When carbon at the aluminum position (CAl) in α-aluminum(III) oxide (R-3c, No. 167) (with the pure elements as reservoirs) is calculated with rev-vdW-DF2 with HSE06 band edges (remark: not checked against measurements), the ΔH_f (E_F = E_VBM + E_g/2) is 8.76 eV and the defect charge state q (E_F at midgap) is 1 e.